First-principles data

HISS run on Zr2Pd2LiAg (space group Amm2) (remark: doubtful: the cell and its end members may not have kept one structure) finished: energy of mixing from ZrPdAg and ZrPdLi in the I4mm structure = -20.03 meV/atom